Simulation summary

[DFT (r2SCAN)] C38H22 (space group P21/c), at 0.5 GPa (remark: doubtful): mean electron effective mass = 2.96 m_e
[DFT (r2SCAN)] Ti3MnPd4 (space group P4/mmm, #123): density of states within about 0.2 eV of the Fermi level = 0.556 states/eV per atom
[hybrid DFT (HSE06)] Sr3SnS (space group Pm-3m, #221): theoretical smallest direct gap = 0.406 eV
[DFT-PBEsol] ordered TiTa0.5Nb0.5Co2Al2 (space group Cm, #8): volume = 13.6 Å³/atom
[vdW-DF3-opt2] Ba2ZnSeO6 (space group Fm-3m): longitudinal speed of sound in a polycrystal = 5.470 km/s, transverse speed of sound in a polycrystal = 2.890 km/s, elastic Debye temperature = 410.4 K
[DFT-PBEsol] NaBiS2 (space group I4_1/amd, #141): volume = 23.0 Å³/atom
[hybrid DFT (HSE06)] ordered Mg0.2Hg0.8S0.4Se0.6 (space group R3m, #160): theoretical smallest direct gap = 0.349 eV
[HSE03] SnSe2 (space group R-3m, #166): theoretical band gap = 0.97 eV; vs experiment: SnSe2 (P-3m1): band gap = 1.03 eV (n-type)